Calculated properties

G0W0@ωB97X-D3(BJ)//ωB97X-D3(BJ) predicts that gaseous B(SiCl3)Cl2 (name: dichloro(trichlorosilyl)borane) has a binding energy of occupied level 7, counted from the highest, with levels of like energy grouped of 15.1 eV, a binding energy of occupied level 8, counted from the highest, with levels of like energy grouped of 15.5 eV, a binding energy of occupied level 9, counted from the highest, with levels of like energy grouped of 17.2 eV and a binding energy of occupied level 10, counted from the highest, with levels of like energy grouped of 18.6 eV.
DD-PBE0 on HSE06 geometries predicts that a complex of a boron vacancy and substitutional carbon on the boron site (V_B–C_B) in boron nitride (F4̄3m) (charge 0, spin 1, about Cs symmetry) has a total spin population on the B atoms of -0.03 electrons, a total spin population on the C atoms of 0.00 electrons and a total spin population on the N atoms of 2.03 electrons.
HSE06 hybrid DFT gives Mo on In's site in bixbyite In2O3 (Ia-3) (charge +1, spin 1, on the In site with 6 O at a mean 2.19 Å, about C2 symmetry, nucleus: O with 1 Mo at 2.01 Å and 3 In at 2.24 to 2.30 Å, 2.01 Å from the atom with the most spin, mean of 2 alike) a ¹⁷O A-tensor eigenvalue of smallest magnitude of 1.91 MHz, a principal component of A(¹⁷O) with the second-largest magnitude of -4.36 MHz, a ¹⁷O A-tensor eigenvalue of largest magnitude of 6.08 MHz and a core spin-polarisation contribution to A_iso(¹⁷O) of 0.48 MHz.
r2SCAN meta-GGA predicts that a complex of interstitial fluorine and a silicon antisite on the carbon site (Fᵢ–Si_C) in 4H-silicon carbide (4H polytype, charge +1, on the C site with 4 Si at 1.89 Å) (remark: such values missed their lab check; the frozen core may make Si's shifts 10 to 20% too large) has a Si 2p EB(defective) − EB(pristine) in the initial-state picture for an atom 0.8 Å from the defect centre of -0.91 eV, a Si 2p EB(defective) − EB(pristine) in the initial-state picture for an atom 2.1 Å from the defect centre of -0.14 eV, a Si 2p EB(defective) − EB(pristine) in the initial-state picture for an atom 2.4 Å from the defect centre of 1.36 eV, an average change in silicon 2p binding energy from its perfect-crystal value for 2 atoms 2.5 Å from the defect center (initial-state approximation) of -0.15 eV, an average change in silicon 2p binding energy from its perfect-crystal value for 2 atoms 3.3 Å from the defect center (initial-state approximation) of 0.44 eV and a Si 2p EB(defective) − EB(pristine) in the initial-state picture for an atom 3.5 Å from the defect centre of 0.59 eV.
HSE06 hybrid DFT gives In migration by the interstitial mechanism in cubic Sc2O3 (Ia-3) (path: the lowest for long-range travel, charge +3) (remark: not checked against measurements) a migration barrier of 1.39 eV.
r2SCAN meta-GGA gives the metal with the most spin at an O vacancy holding one H (charge 0; with one electron trapped on metals) in InGaZnO₄ (amorphous) (remark: not checked against measurements; a learned potential made the glass; the isotropic part lacks core polarization; such forms are almost never the stable ones; some sites may ionize in a larger cell; some sites have a separate and much higher structure than the next lower charge's) a mean ⁶⁷Zn Fermi-contact hyperfine coupling across 4 sites where that is Zn of 313 MHz, an isotropic ⁶⁷Zn hyperfine coupling, lowest of 4 sites where that is Zn of 130 MHz, a max A_iso(⁶⁷Zn) over 4 sites where that is Zn of 391 MHz and a 1σ of the isotropic ⁶⁷Zn HFC over 4 sites where that metal is Zn of 124 MHz.
DD-PBE0 on HSE06 geometries gives a complex of substitutional zirconium on the aluminum site and substitutional silicon on the aluminum site (Zr_Al–Si_Al) in aluminum nitride (charge +1, spin 1/2, about C1 symmetry, nucleus: Al with 4 N at 1.86 to 1.95 Å, 3.27 Å from the atom with the most spin) a Voronoi spin population of the atom of 0.012 electrons.
PBEsol on r2SCAN geometries predicts that palladium diffusing by the vacancy mechanism in RuTi (Pm3̄m) (on Ru's site, paired with a vacancy of Ru) (remark: not checked against measurements) has a solute–vacancy binding enthalpy at 0 K (positive when the pair is bound) of 0.13 eV.
rev-vdW-DF2 gives the band of the antisymmetric Co-C stretch of CH bonded to two C and Co (one mode per cell) at the reacting site after the step CoCp(CO)2 → Co(C5H5)(CO)* + CO* on bare Mo(110) (1.1 nm² cell) (remark: not checked against measurements; the product may have lower forms) an IR intensity per cell with the field normal to the surface of 0.1 km/mol.
r2SCAN+rVV10 predicts that one Ar atom in amorphous Zr2Al2O7 (at one cell's bottleneck, in a ring of 4 Al, 1 Zr and 5 O atoms, centred 1.76 Å from the nearest atom of the undisturbed glass, closest contact Ar to O 2.34 Å) (remark: not checked against measurements; a learned potential made the glass; bonds of the glass change; a lower path may be missing) has a permeation barrier (highest point on the lowest-barrier path through the glass, relative to the free gas) of 5.54 eV, a diffusion activation energy ED (maximum along the most favourable pathway through the glass, measured from the most stable site) of 4.31 eV and a ΔZPE (permeation barrier) of 0.04 eV.
HSE06 hybrid DFT gives substitutional selenium on the nitrogen site (Se_N) in ordered Ga₀.₁₂₅Al₀.₈₇₅N (Cm) (an ordered alloy, on the 4b site with 3 Al + 1 Ga neighbours at a mean 1.90 Å) (remark: a lower state may be missing; this method missed its lab check on levels) a zero-phonon line for hole capture in charge state 0 of 4.92 eV, a Franck–Condon shift for hole capture at charge 0 of 1.15 eV, a mean energy of the phonons coupled to hole capture by a centre of charge 0 of 71 meV, a Huang–Rhys factor (lower bound) for hole capture in the 0 charge state of 16.1, a classical barrier for nonradiative hole capture in charge state 0 of 3.10 eV and a PL band maximum ħω_max for radiative capture of a VBM hole in charge state 0 of 3.77 eV.
HISS gives an O vacancy with added NH near the interface of amorphous SiO2 on monolayer MoS2 (1.8 Å into the amorphous SiO2 from interface 1) (remark: one site in one model; shallow levels aren't counted) a q (stable for all EF in the 1L-MoS₂ gap) of 0.00 e.
HSE06 hybrid DFT gives a complex of substitutional oxygen on the phosphorus site and substitutional nitrogen on the phosphorus site (O_P–N_P) in indium phosphide (charge 0, spin 1/2, about Cs symmetry, nucleus: O with 3 In at 2.19 to 2.20 Å, part of the defect, 3.15 Å from the atom with the most spin) a ¹⁷O A-tensor eigenvalue of smallest magnitude of -95.3 MHz, a principal component of A(¹⁷O) with the second-largest magnitude of -95.6 MHz, a ¹⁷O A-tensor eigenvalue of largest magnitude of -111 MHz and a core spin-polarisation contribution to A_iso(¹⁷O) of 1.81 MHz.
HSE06 hybrid DFT predicts that substitutional palladium on the gallium site (Pd_Ga) in gallium phosphide (net spin 3 μB at charge 0 and 2 μB at charge -1) (remark: the spin is unsure; from an extrapolated curve; such barriers missed their lab check, and real ones can be far lower) has a classical barrier for hole capture at charge state -1 (configuration-coordinate diagram) of 0.44 eV.
TASK gives As on Si's site near the interface of SiO2 on Si0.75Ge0.25(001) strained to Si (3.5 Å into the Si0.75Ge0.25 from interface 1) (remark: one site in one model; shallow levels aren't counted) a stable charge state q for EF anywhere in the Si₀.₇₅Ge₀.₂₅ band gap of 1 e.
r2SCAN with semicore states predicts that an O atom (bonded to 3 Ga at 1.83 to 1.96 Å) in amorphous gallium-zinc oxide (5:1 Ga:Zn) (defect-free, quenched sample 7) (remark: such values missed their lab check; a learned potential made the glass) has a NQCC C_Q for ¹⁷O of 5.27 MHz.
harmonic transition-state theory on r2SCAN+rVV10//rev-vdW-DF2 gives the reaction N2H4* → 2 NH2* on Ru(10-15) precovered with 1.8 acac per nm² (1.69 nm² cell, acac: acetylacetonate) (remark: the same calculation in rev-vdW-DF2 missed its lab check on clean surfaces' barriers; any barrier to entering the layer is left out) a log₁₀ of the reaction probability per gas-surface collision at 300 °C, without blocking by the layer of 0.0.
r2SCAN with semicore states gives an O atom (bonded to 2 In and 1 Ga at 1.86 to 2.18 Å) in amorphous indium-gallium oxide (1:1 In:Ga) (defect-free, quenched sample 7) (remark: such values missed their lab check; a learned potential made the glass) a NQCC C_Q for ¹⁷O of 5.04 MHz.
LAK on r2SCAN geometries predicts that an O atom (bonded to 1 In and 2 Ga at 1.85 to 2.14 Å) in amorphous InGaZnO_x (In/Ga/Zn molar ratio 1/4/1) (defect-free, quenched sample 6) (remark: such values missed their lab check; a learned potential made the glass) has a NQCC C_Q for ¹⁷O of 4.83 MHz.
HSE06 hybrid DFT gives a complex of an oxygen antisite on the nitrogen site and substitutional boron on the silicon site (O_N–B_Si) in sinoite (disilicon dinitride oxide) (charge -1, spin 1/2, about C1 symmetry, nucleus: Si with 1 O at 1.65 Å and 3 N at 1.69 to 1.75 Å, 3.07 Å from the atom with the most spin) (remark: this charge is never the stable one; the isotropic part lacks core polarization) a ²⁹Si HFC Axx (principal value of smallest magnitude) of -172 MHz, a ²⁹Si hyperfine parameter A2 (principal values ordered by magnitude) of -172 MHz and a largest-magnitude principal value of the ²⁹Si hyperfine tensor of -192 MHz.
optB88-vdW//rev-vdW-DF2 predicts that the reaction Ni(EtCp)2* → Ni(cyclo[C(CHCH3)CHCHCHCH])(EtCp)* + H* on Ni/Si-terminated NiSi(111) precovered with 2.6 N(CH3)2 per nm² (1.54 nm² cell) (remark: the same calculation in rev-vdW-DF2 missed its lab check on clean surfaces' barriers; any barrier to entering the layer is left out) has a transition-state energy relative to the gas-phase reactant of -0.71 eV.
r2SCAN meta-GGA predicts that an In atom (bonded to 6 O; 3.63 Å from the defect) at an O vacancy (charge 0; the missing O was bonded to 4 In; nearest metals In at 1.6 Å, In at 1.9 Å, In at 2.0 Å, In at 2.7 Å and In at 3.6 Å) in amorphous InGaZnO_x (In/Ga/Zn molar ratio 4/1/1) (remark: such values missed their lab check, which had only other elements; a learned potential made the glass) has an indium-115 quadrupolar coupling C_Q of -240 MHz and an EFG tensor asymmetry of 0.71.
DFT (PBEsol) gives the band of the antisymmetric C-H stretch of CH3 bonded to Si (6 modes per cell) at the reacting site before the step O-SiMe3* + MgCp2 → O-Mg(C5H5)* + Si(C5H5)Me3 (earlier: SiMe3(NMe2) binds at O-H and loses NMe2 as HNMe2) on α-cristobalite SiO2(101) with 4.9 single silanols per nm² (1.6 nm² cell) (remark: not checked against measurements) an IR intensity per cell with the field normal to the surface of 7.7 km/mol.
r2SCAN meta-GGA predicts that yttrium diffusing by the vacancy mechanism in ditungsten carbide (P3̄1m) (on W's site, paired with a vacancy of W) (remark: not checked against measurements; activation energies built on it missed their lab check) has a migration energy along [001] of 3.28 eV, an upper bound on the 3D migration barrier of 3.56 eV and a peak energy of the highest impurity–vacancy exchange step, measured from the most strongly bound impurity–vacancy pair of 1.76 eV.
r2SCAN+rVV10 predicts that tetragonal (P42/nmc) HfO2 with Sc on 6.25% of the cation sites and compensating vacancies on 1.56% of the O sites (clamped to the polar phase's (111) plane at +1% biaxial strain, in its own lowest orientation, one quasi-random Hf30Sc2O63 cell) (remark: this method missed its lab check; the tetragonal cell is distorted, and is tetragonal only on average) has a ΔE vs. polar Pca21 film of 42.9 meV per formula unit.
HSE06 hybrid DFT gives gallium interstitial near the heterointerface of an amorphous HfO₂ film on amorphous In₃GaZn₂O₈ (0.6 Å into the amorphous In3GaZn2O8 from interface 2, bonded to 6 O at charge +3) (remark: one site in one model; shallow levels aren't counted; includes a wider rearrangement of the stack) an only stable charge state within the gap of amorphous In₃GaZn₂O₈ of 3 e.
PBEsol on HSE06 geometries gives a complex of substitutional tungsten on the hafnium site and substitutional aluminum on the zirconium site (W_Hf–Al_Zr) in ordered Hf₀.₅Zr₀.₅O₂ (Pc) (polar orthorhombic phase, Hf and Zr in alternate (001) planes, charge -1, spin 1, about C1 symmetry, nucleus: O with 1 W at 2.03 Å, 1 Hf at 2.12 Å and 1 Zr at 2.16 Å, 2.03 Å from the atom with the most spin) an isotropic hyperfine interaction with the oxygen-17 nucleus of 2.90 MHz, a ¹⁷O dipolar hyperfine coupling T (A∥ = a_iso + 2T) of 2.16 MHz, a ¹⁷O NQCC of 2.44 MHz and a Voronoi spin population of the atom of 0.083 electrons.
LAK on r2SCAN+rVV10 geometries gives Mo-site-doped 2H-MoTe₂ (P63/mmc) with an atomic ratio Os/(Mo + Os) of 4.17% (5.4×10²⁰ cm⁻³) (bulk layered crystal, periodic array of neutral dopants, at the undoped r2SCAN+rVV10 lattice, site symmetry mm2, no spin-orbit coupling) (remark: not checked against measurements) a K conduction valley energy referenced to the CBM in the undoped host of 0.172 eV, a Δ energy of the K conduction valley above the CBM, doped vs. undoped of -0.031 eV, an energy depth of the K valence valley under the valence band edge, undoped host of 0.025 eV and a doping-induced change in the K valence valley depth beneath the valence band top of -0.002 eV.
B3LYP-D4/C-PCM gives the first transition state in the aqueous cleavage of the Si-O bond of Si(OH)2-O in the ring Si(OH)2O(SiH2O) (a cluster model of strained SiO2) by H2F3⁻ (3 further explicit waters, etchant at 1 mol/L, associative path; at this point: Si-F forms) a Si–O_LG distance (LG: leaving group) of 1.714 angstrom, an abs(ν_imag) of 176 cm^-1, a Si···F distance for the bond being formed of 2.410 angstrom and an angle θ between the incipient bond and the bond to the leaving group (LG) of 165 °.
DFT (PBEsol) gives manganese diffusion along the CSL heterointerface of Cu(111) and Ta-terminated TaN(0001) in the WC structure (matched at 4:3 surface cells, rotated by 30°, TaN strained by -0.6% and -0.6%) (remark: the same calculation in r2SCAN missed its lab check; an idealized interface) a segregation energy from the Cu lattice interior, most stable bulk site as reference (negative = stable segregation) of -0.17 eV.
r2SCAN meta-GGA predicts that an O atom (bonded to 4 Zn; 3.17 Å from the defect) at an O vacancy (charge +2; the missing O was bonded to 1 Ga and 2 Zn; nearest metals Zn at 2.2 Å, Zn at 2.3 Å, Ga at 2.7 Å, Ga at 3.1 Å and Zn at 3.3 Å) in amorphous gallium-zinc oxide (1:5 Ga:Zn) (remark: not checked against measurements; a learned potential made the glass; includes a lasting rearrangement of the glass; without the cell's charged background, about 0.2 eV higher per unit of positive charge; with the core hole its sign may differ) has an initial-state chemical shift of the O 1s binding energy from its mean in the defect-free film of 0.95 eV and an initial-state ΔBE(O 1s) vs. the same atom without the defect of 0.28 eV.
DD-RSH-CAM predicts that Er on Mg's site in Mg3CdTe4 (P-43m) (an ordered alloy) has a nearest-neighbor Er-Te distance (charge state +1) of 2.93 angstrom, an Er off-site displacement, q = +1 of 0.01 angstrom, a nearest-neighbor Er-Te distance (charge state -1) of 2.96 angstrom and an Er off-site displacement, q = -1 of 0.34 angstrom.